Calculated properties

Crystal  Space group  Case  Theory  Result
cubic Cd2Bi  Fd-3m  -  GGA-PBE  density of states within about 0.2 eV of the Fermi energy 0.471 states/eV per atom
trigonal Re2Se3Te  P3m1  -  optB88-vdW  density of states within about 0.2 eV of the Fermi energy 0.847 states/eV per atom; spin polarisation in the vicinity of the Fermi level 6.90 %; largest atomic spin magnetic moment 0.167 Bohr magnetons
rhombohedral W3Ti  R-3m  on the lattice of W3Mo  LDA (VWN)  density of states within about 0.2 eV of the Fermi energy 0.871 states/eV per atom; mean Fermi speed 4.824 10⁵ m/s
hexagonal VC  P-6m2  -  LDA  density of states within about 0.2 eV of the Fermi energy 1.104 states/eV per atom; mean Fermi speed 2.523 10⁵ m/s; largest atomic spin magnetic moment 0.001 Bohr magnetons